Computed values

wurtzite ZnO doped with 50% Ca on the cation sites, 0 GPa, Zn24Ca24O48 quasirandom supercell, single configuration | r2SCAN+rVV10 | density 4.103 g/cm³ | effective IR-active phonon frequency for E ⊥ c 367 1/cm | effective polar phonon frequency for E ∥ c 264 1/cm
bare bixbyite In2O3(111), surface In atom (bonded to 5 O, and to S of the adsorbate; 1.2 Å below the adsorbate-free surface's top heavy atom) beside intact adsorbed EtSH, coverage 0.56 per nm² | PBEsol ΔSCF on r2SCAN+rVV10 geometries (remark: its lab check passed, but had no case like this; its calibration, in a metal, may not carry over; at best metastable, as a reacted form is lower) | BE(In 3d5/2) relative to E_vac of the surface prior to adsorption (single-line experimental calibration) 449.51 eV
the aqueous cleavage of the Si-O bond of Si(OH)3-OSiH3 (a cluster model of SiO2) by H3PO4, 4 further explicit waters, etchant at 1 mol/L, associative path | ωB97M-V/SMD//B3LYP-D4 (remark: this method missed its lab check) | E_elec(RC) rel. to isolated reactants -43.3 kJ/mol | ΔEel(separated reactants → TS1, Si–O formation + H transfer) -16.6 kJ/mol | electronic energy of the adduct intermediate relative to the separated reactants -24.3 kJ/mol | E_elec(TS2, Si–O breaking and H transfer) − E_elec(separated reactants) 3.2 kJ/mol | Eel(product complex) − Eel(separated reactants) -37.5 kJ/mol
bulk SiGe (F-43m) in which Cd substitutes for 6.25% of the Ge (N_Cd = 1.5×10²¹ cm⁻³), chemically ordered alloy, periodic neutral impurities, r2SCAN lattice of the undoped host, spin-orbit coupling neglected | LAK on r2SCAN geometries (remark: not checked against measurements) | number of free holes contributed by each dopant atom 2